Within optB88-vdW, AgCuHgSnTe4 in I-4 (-3% [100] uniaxial strain) is found to have a computed bandgap energy of 0.00 eV.

Within B3LYP, BaHfAsPO8 in Cm is found to have a computed bandgap energy of 6.75 eV.

Within DFT (PBEsol), MnPt6In in P4/mmm ([110], [001] shear strain component = +1.8%) is found to have a computed bandgap energy of 0.00 eV.

CSe2 in Pa-3 was studied in hybrid DFT (HSE06), where its computed bandgap energy equals 0.00 eV.